At the r2SCAN+rVV10 shifted to the HSE06 gap level, CaAg₂Na₂Cl₆ (C2/m) shows a long-wavelength refractive index of 1.75, an electronic part of the relative permittivity (εel) of 3.08, a n at 589 nm of 1.78, a zero-frequency electronic birefringence Δn(0) of 0.006, a birefringence (λ = 589 nm) of 0.007 and an Abbe number of 42. At the r2SCAN+rVV10 shifted to the HSE06 gap level, CsKCeBr6 (P-31c) shows a long-wavelength refractive index of 1.75, an electronic part of the relative permittivity (εel) of 3.07, a n at 589 nm of 1.85, a zero-frequency electronic birefringence Δn(0) of 0.000, a birefringence (λ = 589 nm) of 0.004 and an absorption threshold for vertical transitions at α = 1 μm⁻¹ of 2.85 eV. At the r2SCAN shifted to the HSE06 gap level, NdPS₄ (I4₁/acd) shows a long-wavelength refractive index of 2.33, an electronic part of the relative permittivity (εel) of 5.42, a n at 589 nm of 2.43, a zero-frequency electronic birefringence Δn(0) of 0.039, a birefringence (λ = 589 nm) of 0.045 and an Abbe number of 16. At the r2SCAN+rVV10 shifted to the HSE06 gap level, K₂Rb₃CsI₆ (C2/m) shows a long-wavelength refractive index of 1.71, an electronic part of the relative permittivity (εel) of 2.91, a n at 589 nm of 1.74, a zero-frequency electronic birefringence Δn(0) of 0.001, a birefringence (λ = 589 nm) of 0.002 and an Abbe number of 27. According to r2SCAN+rVV10 shifted to the HSE06 gap, Rb4H2S (I41/amd) has a long-wavelength refractive index of 1.69, an electronic part of the relative permittivity (εel) of 2.87, a n at 589 nm of 1.75, a zero-frequency electronic birefringence Δn(0) of 0.033, a birefringence (λ = 589 nm) of 0.044 and an Abbe number of 15. According to r2SCAN+U shifted to the HSE06 gap, MnCuF₆ (R3̄) has a long-wavelength refractive index of 1.81, an electronic part of the relative permittivity (εel) of 3.26, a n at 589 nm of 1.89, a zero-frequency electronic birefringence Δn(0) of 0.180, a birefringence (λ = 589 nm) of 0.256 and an Abbe number of 10. At the r2SCAN shifted to the HSE06 gap level, BaSiN₂ (Cmce) shows a long-wavelength refractive index of 2.16, an electronic part of the relative permittivity (εel) of 4.67, a n at 589 nm of 2.22, a zero-frequency electronic birefringence Δn(0) of 0.024, a birefringence (λ = 589 nm) of 0.028 and an Abbe number of 26. At the r2SCAN shifted to the HSE06 gap level, Na₅AuO₅C (Pmm2) shows a long-wavelength refractive index of 1.67, an electronic part of the relative permittivity (εel) of 2.79, a n at 589 nm of 1.71, a zero-frequency electronic birefringence Δn(0) of 0.187, a birefringence (λ = 589 nm) of 0.215 and an Abbe number of 20. At the r2SCAN+U shifted to the HSE06 gap level, AlCrSbO6 (P42nm) shows a long-wavelength refractive index of 2.24, an electronic part of the relative permittivity (εel) of 5.00, a n at 589 nm of 2.52, a zero-frequency electronic birefringence Δn(0) of 0.060, a birefringence (λ = 589 nm) of 0.101 and an absorption threshold for vertical transitions at α = 1 μm⁻¹ of 2.26 eV. According to r2SCAN+rVV10 shifted to the HSE06 gap, SnMnAg₂Te₄ (I4̄2m) has a long-wavelength refractive index of 3.15, an electronic part of the relative permittivity (εel) of 9.94, a n at 589 nm of 2.97, a zero-frequency electronic birefringence Δn(0) of 0.093, a birefringence (λ = 589 nm) of 0.152 and an absorption threshold for vertical transitions at α = 1 μm⁻¹ of 0.81 eV. At the r2SCAN+rVV10 shifted to the HSE06 gap level, K₂AsTe₂ (Pnma) shows a long-wavelength refractive index of 2.40, an electronic part of the relative permittivity (εel) of 5.76, a n at 589 nm of 2.73, a zero-frequency electronic birefringence Δn(0) of 0.507, a birefringence (λ = 589 nm) of 0.692 and an absorption threshold for vertical transitions at α = 1 μm⁻¹ of 1.78 eV. According to r2SCAN+rVV10 shifted to the HSE06 gap, CsNaSbCl6 (P312) has a long-wavelength refractive index of 1.77, an electronic part of the relative permittivity (εel) of 3.12, a n at 589 nm of 1.79, a zero-frequency electronic birefringence Δn(0) of 0.038, a birefringence (λ = 589 nm) of 0.022 and an absorption threshold for vertical transitions at α = 1 μm⁻¹ of 1.01 eV. At the r2SCAN+rVV10 shifted to the HSE06 gap level, sulfur (C2) shows a long-wavelength refractive index of 2.30, an electronic part of the relative permittivity (εel) of 5.28, a n at 589 nm of 2.44, a zero-frequency electronic birefringence Δn(0) of 0.635, a birefringence (λ = 589 nm) of 0.789 and an Abbe number of 11. Experimentally, S (Fddd) has a refractive index of 2.038 (native sulphur). Experimentally, S (sulphur, Fddd) has a size of the birefringence of 0.287 (at 589 nm, gamma minus alpha). According to r2SCAN+U shifted to the HSE06 gap, V₅O₁₂ (P1) has a long-wavelength refractive index of 2.52, an electronic part of the relative permittivity (εel) of 6.35, a n at 589 nm of 2.76, a zero-frequency electronic birefringence Δn(0) of 0.175, a birefringence (λ = 589 nm) of 0.196 and an absorption threshold for vertical transitions at α = 1 μm⁻¹ of 2.33 eV. According to r2SCAN+rVV10 shifted to the HSE06 gap, PbInBrF2 (P21/m) has a long-wavelength refractive index of 2.10, an electronic part of the relative permittivity (εel) of 4.41, a n at 589 nm of 2.21, a zero-frequency electronic birefringence Δn(0) of 0.045, a birefringence (λ = 589 nm) of 0.060 and an Abbe number of 12. At the r2SCAN+rVV10 shifted to the HSE06 gap level, PuCs₂Br₅Cl (I4mm) shows a long-wavelength refractive index of 1.87, an electronic part of the relative permittivity (εel) of 3.50, a n at 589 nm of 1.96, a zero-frequency electronic birefringence Δn(0) of 0.021, a birefringence (λ = 589 nm) of 0.030 and an absorption threshold for vertical transitions at α = 1 μm⁻¹ of 2.53 eV. According to r2SCAN+rVV10 shifted to the HSE06 gap, Ba3GaAs3 (Pnma) has a long-wavelength refractive index of 2.97, an electronic part of the relative permittivity (εel) of 8.83, a n at 589 nm of 3.59, a zero-frequency electronic birefringence Δn(0) of 0.154, a birefringence (λ = 589 nm) of 0.311 and an absorption threshold for vertical transitions at α = 1 μm⁻¹ of 1.46 eV. According to r2SCAN shifted to the HSE06 gap with spin–orbit coupling, YPbCsI₆ (P312) has a long-wavelength refractive index of 2.03, an electronic part of the relative permittivity (εel) of 4.13, a n at 589 nm of 2.16, a zero-frequency electronic birefringence Δn(0) of 0.050, a birefringence (λ = 589 nm) of 0.080 and an Abbe number of 9.7. At the r2SCAN+rVV10 shifted to the HSE06 gap level, InK₂CsCl₄ (P2/m) shows a long-wavelength refractive index of 1.72, an electronic part of the relative permittivity (εel) of 2.97, a n at 589 nm of 1.77, a zero-frequency electronic birefringence Δn(0) of 0.009, a birefringence (λ = 589 nm) of 0.009 and an Abbe number of 23. According to r2SCAN+rVV10 shifted to the HSE06 gap, PuRbBrCl₃ (C2/m) has a long-wavelength refractive index of 1.74, an electronic part of the relative permittivity (εel) of 3.02, a n at 589 nm of 1.77, a zero-frequency electronic birefringence Δn(0) of 0.032, a birefringence (λ = 589 nm) of 0.041 and an Abbe number of 34. According to r2SCAN+rVV10 shifted to the HSE06 gap, CaGeTe₂ (P4/mmm) has a long-wavelength refractive index of 4.60, an electronic part of the relative permittivity (εel) of 21.2, a n at 589 nm of 3.39, a zero-frequency electronic birefringence Δn(0) of 0.364, a birefringence (λ = 589 nm) of 0.450 and an absorption threshold for vertical transitions at α = 1 μm⁻¹ of 1.08 eV. According to r2SCAN shifted to the HSE06 gap, NpSc₂YO₈ (Cmmm) has a long-wavelength refractive index of 2.15, an electronic part of the relative permittivity (εel) of 4.61, a n at 589 nm of 2.24, a zero-frequency electronic birefringence Δn(0) of 0.118, a birefringence (λ = 589 nm) of 0.122 and an absorption threshold for vertical transitions at α = 1 μm⁻¹ of 2.74 eV. At the r2SCAN shifted to the HSE06 gap level, GaBaF₅ (C2/c) shows a long-wavelength refractive index of 1.43, an electronic part of the relative permittivity (εel) of 2.03, a n at 589 nm of 1.43, a zero-frequency electronic birefringence Δn(0) of 0.001, a birefringence (λ = 589 nm) of 0.001 and an Abbe number of 95. At the r2SCAN+U+rVV10 shifted to the HSE06 gap level, In₂Mn₃Br₈ (C2/m) shows a long-wavelength refractive index of 2.03, an electronic part of the relative permittivity (εel) of 4.12, a n at 589 nm of 2.11, a zero-frequency electronic birefringence Δn(0) of 0.082, a birefringence (λ = 589 nm) of 0.100 and an Abbe number of 16.